DFT results

* monoclinic HfO₂ [#14], Rh dopant on a Hf site (RhHf), M_tot = 0 μ_B at q = -3, M_tot = 1 μ_B at q = -4, metastable state at q = -3: r2SCAN (remark: one charge is never the lowest (negative U); this method missed its lab check) transition level (-3/-4) above Ev 3.86 eV, transition level (-3/-4) below Ec 0.72 eV
* OH/NH-covered β-Si₃N₄(0001), with 6.0 OH nm⁻² and 6.0 NH nm⁻², MoF6 adsorbed, lateral cell area: 1.50 nm²: r2SCAN+rVV10 (remark: not checked against measurements; includes a surface proton's move; the slab has a lower form) adsorption energy for molecular (undissociated) adsorption, negative if favorable -0.77 eV
* uncovered (110) face of tungsten, surface W atom (bonded to 10 W, and to S of the adsorbate; level with the adsorbate-free surface's top heavy atom) beside reacted MeSO3H (split into CH3O2S (on W) and OH (on W)), adsorption density 0.88 nm⁻²: r2SCAN ΔSCF on r2SCAN+rVV10 geometries (remark: its lab check passed, but had no case like this; other products may be lower) BE(W 4f7/2) relative to the Fermi edge with single-line experimental calibration 30.89 eV, W 4f7/2 chemical shift referenced to the substrate's own W 4f7/2 line -0.50 eV, W 4f7/2 CLS in the initial-state approximation, relative to the substrate peak -0.39 eV, screening component of the substrate-referenced tungsten 4f7/2 binding-energy shift -0.11 eV
* alpha-Al₂O₃, Br dopant on an O site (BrO), charge +1, atom: Al with 5 O at 1.75 to 2.10 Å and 1 Br at 2.31 Å, 2.3 Å from the defect: PBEsol ΔSCF on r2SCAN geometries (remark: such values missed their lab check, which had only other elements) ΔEB(Al 2p) relative to the perfect crystal 0.57 eV
* gas-phase dissociation WMe6 → WMe5 + CH3: B2GP-PLYP-D3(BJ)//ωB97X-D3(BJ) (remark: not checked against measurements) bond cleavage energy at 0 K 1.55 eV
* gaseous TiF2Cl2, name: dichlorodifluorotitanium: binary-encounter-Bethe (BEB) theory on Hartree-Fock orbitals with an ωB97M-V threshold (remark: not checked against measurements; Hartree-Fock's electronic state may differ from DFT's) peak electron-impact TICS 10.0 Å², E(σ_max) for electron-impact ionization 88 eV
* the gas-phase reaction SnF4(OMe2) → SnF4 + Me2O: a collision-limit estimate on CCSD(T)//PBE0-D3(BJ) (remark: not checked against measurements) upper limit of log10 k∞ (k∞ in s⁻¹) at 200 °C 7.8, upper limit of log10 k∞ (k∞ in s⁻¹) at 300 °C 9.5, upper limit of log10 k∞ (k∞ in s⁻¹) at 400 °C 10.7
* gas-phase dissociative ionization e⁻ + SiH(NHtBu) → Si(NHtBu)⁺ + H + 2 e⁻: r2SCAN-D4//ωB97X-D3(BJ) (remark: not checked against measurements) thermodynamic threshold (T = 0 K) 9.44 eV
* surface of dried amorphous SiO₂, with exposed Si atoms under strain and 1.4 free OH per square nanometre, C atom (bonded to 3 H and O) of intact adsorbed Hf(MeCp)2Me(OMe), adsorption density 0.69 nm⁻²: r2SCAN on r2SCAN+rVV10 geometries (remark: one small patch, and a learned potential made the glass; the surface is metastable, as it has a lower form) C Bader charge (ground state) 0.39 e, C Bader charge (core-hole state, incl. hole charge) -0.62 e, number of electrons gained by the adsorbate on core-hole formation from Bader analysis, which overestimates the charge transfer 0.11
* bare Mo(110), surface Mo atom (bonded to H and 10 Mo, and to C of the adsorbate; 0.2 Å above the adsorbate-free surface's top heavy atom) beside intact adsorbed InMe3, coverage 0.89 per nm²: r2SCAN+rVV10 (remark: partly dissociated, with a bond stretched by over 18%; at best metastable, as a reacted form is lower) length of the Mo–H bond 2.13 Å, d_min(Mo–Mo) 2.75 Å, largest bond length d(Mo–Mo) 3.23 Å, d(Mo–C_ads) 2.21 Å
* electron-induced dipolar dissociation of gaseous C₂H₅ into CH₃⁺ and CH₂⁻, parent molecule: ethyl radical: B2GP-PLYP-D3(BJ)//ωB97X-D3(BJ) (remark: not checked against measurements) thermodynamic threshold (T = 0 K) 13.40 eV
* H elimination from adsorbed cyclo[CH₂CH₂CH₂CH₂CH₂CH₂] to adsorbed cyclo[CH₂CH₂CH₂CH₂CH₂CH] plus adsorbed H on the Si-terminated Mo₅Si₃(110) surface: RPBE//rev-vdW-DF2 (remark: no saddle was found on the path) E_max of the proposed path vs. gas-phase reactant 1.58 eV
* CeMg2Si2-type BaPd₂As₂, at the r2SCAN equilibrium geometry: r2SCAN + Boltzmann transport with a constant mean free path (remark: not checked against measurements) [ρ(B) − ρ(0)]/ρ(0) (orbital, B ⊥ J, mean of three axes, Bλ = 100 T nm) 0.72 %, [ρ(B) − ρ(0)]/ρ(0) (orbital, B ⊥ J, mean of three axes, Bλ = 1000 T nm) 17 %, ordinary (orbital) longitudinal magnetoresistance averaged over three axes at a field–mean-free-path product of 100 T nm 0.16 %, ordinary (orbital) longitudinal magnetoresistance averaged over three axes at a field–mean-free-path product of 1000 T nm 3.1 %
* cubic B1 N1 [#216], Fe interstitial (Feᵢ), defects of charge +2 at 1 × 10²⁰ cm⁻³, no scattering by free electrons or holes: r2SCAN + T-matrix and Boltzmann transport (remark: this method missed its lab check on dopants that give free carriers; the defect's scattering is probably a little low; rough, as a distortion around the defect is nearly unstable) phonon thermal conductivity at room temperature including only the defect's force-constant perturbation and not its mass 242 W/(m K)
* electron attachment to an isolated ZrCl₃(OAc) molecule with dissociation into neutral ZrCl₃ and the OAc⁻ anion: B2GP-PLYP-D3(BJ)//ωB97X-D3(BJ) (remark: not checked against measurements) thermodynamic threshold (T = 0 K) 2.21 eV
* dissociative electron attachment to gas-phase HfO(OH) yielding Hf(OH)⁻ + O: B2GP-PLYP-D3(BJ)//ωB97X-D3(BJ) (remark: not checked against measurements) thermodynamic threshold (T = 0 K) 7.61 eV
* amorphous In-Ga-Zn oxide (In:Ga:Zn = 4:2:3), O atom (bonded to 2 In, 1 Ga and 1 Zn; 2.83 Å from the defect) at an O vacancy holding two H (charge 0; as two H on metals; the missing O was bonded to 3 In; nearest metals In at 2.0 Å, In at 2.2 Å, In at 2.3 Å, Ga at 3.0 Å and Zn at 3.1 Å): LAK on r2SCAN geometries (remark: such values missed their lab check; a learned potential made the glass) C_Q(¹⁷O) -2.70 MHz
* H-covered 4H-SiC(0001) with bilayer steps, apart from the reacting sites, reaction N2(g) → N2* (addition to dangling bonds; one N atom bonds to each site) at two neighbouring atoms of a step's edge (bare C and bare C), 2.62 nm² slab cell: r2SCAN+rVV10 (remark: this method missed its lab check on barriers; a spin crossing wasn't calculated; its electronic state is in doubt) Ea (relative to the adsorbed state) 1.07 eV, relative energy of the transition state (zero = separated reactants) 0.95 eV, backward barrier from an intermediate 0.69 eV, ΔE‡_overall, largest rise from any state to a subsequent one 1.07 eV
* interstitial F at the (211) twin boundary in θ-CuAl2, 1.36 solute atoms per nm²: LAK + Landauer transport (remark: the same calculation in r2SCAN missed its lab check on pure metals' clean boundaries; may include another fault beside the boundary; may not be converged) solute contribution to the specific grain boundary resistance 0.046 fΩ m², specific resistance 0.993 fΩ m², average probability of electron reflection 48.1 %, Landauer–Büttiker conductance per unit area 0.4843 ×10¹⁵ S/m²
* gas-phase reaction Ru(dmpd)2 → Ru(dmpd) + dmpd, dmpd: 2,4-dimethylpentadienyl: ωB97M-V//PBE0-D3(BJ) (remark: not checked against measurements; unsure, as CCSD(T) disagrees) reaction enthalpy at 298 K 453.6 kJ mol⁻¹
* substitutional nitrogen impurity (N_O) in amorphous InGaZnO₄, at the oxygen site bound to gallium at 1.85 and 1.86 Å and to zinc at 2.11 Å before defect formation: r2SCAN (remark: a learned potential made the glass; not checked against measurements, and a related check on crystals missed; one site in one model; includes a lasting rearrangement of the glass) transition level (+1/-1) above Ev 0.68 eV
* the gas-phase dissociative ionization e⁻ + Pd(allyl)2 → Pd(allyl)⁺ + allyl + 2 e⁻: ωB97M-V//ωB97X-D3(BJ) (remark: not checked against measurements) thermodynamic threshold (T = 0 K) 9.20 eV
* gaseous C3F8⁺, doublet, cation of: octafluoropropane: ωB97X-D3(BJ) minimum Hirshfeld spin population on any C atom 0.05, highest Hirshfeld atomic spin density on any C atom 0.26
* adsorbed cyclo-C(CHCH₃)CHCHCHCH on the (211) surface of rhodium: RPBE//rev-vdW-DF2 (remark: the same calculation in rev-vdW-DF2 missed its lab check on binding energies) G_ads (harmonic), 10 Pa, 200 °C -0.34 eV, G_ads (harmonic), 10 Pa, 300 °C -0.04 eV, G_ads (harmonic), 10 Pa, 400 °C 0.26 eV
* the gas-phase reaction W(CO)5(py) → W(CO)4(py) + CO, py: pyridine: ωB97M(2)//PBE0-D3(BJ) (remark: this method missed its lab check) bond dissociation enthalpy, ΔH_298 177.1 kJ mol⁻¹
* gas-phase dissociation Ga(NEt2) → Ga + NEt2: ωB97M-V//ωB97X-D3(BJ) (remark: not checked against measurements) bond cleavage energy at 0 K 3.04 eV
* the gas-phase dissociative ionization e⁻ + MoMeF4 → MoMeF3 + F⁺ + 2 e⁻: r2SCAN-D4//ωB97X-D3(BJ) (remark: not checked against measurements) thermodynamic threshold (T = 0 K) 21.90 eV
* O vacancy in the vicinity of the a-InGaZnO₄/a-SiO₂ interface (model no. 2), 1.8 Å into the amorphous SiO2 from interface 1, total charge 0, reaction: Si-Si + HF → Si-F + H-Si: r2SCAN (remark: one path at one site in one model; may include a change elsewhere in the stack; not checked against measurements) transition-state energy relative to the isolated neutral site and gas-phase HF 0.68 eV, relative energy of the final state (zero: separated neutral site and HF gas molecule) -3.17 eV
* amorphous In-Ga oxide (In:Ga = 1:5), O atom (bonded to 3 Ga; 3.38 Å from the defect) at an O vacancy holding one H (charge -1; as H on metal; the missing O was bonded to 3 Ga; nearest metals Ga at 1.9 Å, Ga at 2.0 Å, Ga at 2.6 Å, Ga at 3.2 Å and Ga at 3.4 Å): HSE06 on r2SCAN geometries (remark: such values missed their lab check; a learned potential made the glass; metals trap two of the electrons, and in HSE06 such forms are almost never as stable as charge +1) C_Q(¹⁷O) 5.65 MHz
* Cl substituting for Si at the metastable form of the coincidence interface of tetragonal MoSi2(110) with O-terminated α-quartz SiO2(0001), substituting for Si 0.5 Å from the interface plane, towards the SiO2, one solute atom per 1.59 nm², matched at 9:7 surface cells, rotated by 19°, SiO2 strained by 4.4% and 4%: r2SCAN (remark: not checked against measurements; an idealized interface, with no sites tried inside the SiO2; the partner has distorted; the clean interface may be only metastable; the host has moments that may be an artifact; the solute relaxes over 1 Å off that site) segregation energy from substitutional solution in the MoSi₂ bulk (negative when the solute is bound) -4.13 eV
* bare Ru(0001), reaction [C3H9OSi]* + Hf(NMe2)4 → NMe2* + [C3H9OSi]Hf(NMe2)3* (Hf(NMe2)4 = tetrakis(dimethylamido)hafnium) at a full inhibitor layer of methoxytrimethylsilane (bound by SiMe3(OMe) → SiC4H11O* + ½ H2; 2.5 per nm²), 1.57 nm² cell: rev-vdW-DF2//r2SCAN+rVV10 (remark: not checked against measurements; from a constrained structure, not a true saddle) ΔETS (vs. separated reactants) 0.80 eV, activation energy Ea referenced to the adsorbed state 1.41 eV
* amorphous In-Ga-Zn oxide (In:Ga:Zn = 1:3:2), O atom (bonded to 3 Ga; 2.88 Å from the defect) at interstitial H (charge -1; as H on metal; nearest metals Zn at 1.7 Å, Zn at 1.7 Å, Ga at 2.8 Å, Ga at 3.0 Å and Ga at 3.4 Å): r2SCAN (remark: not checked against measurements; a learned potential made the glass; usually not the lowest form at this charge; without the cell's charged background, about 0.2 eV higher per unit of positive charge; with the core hole its sign may differ) initial-state contribution to the O 1s binding energy shift from the average over O atoms in the defect-free film 0.66 eV, defect-induced initial-state shift in the O 1s binding energy of the same atom 0.07 eV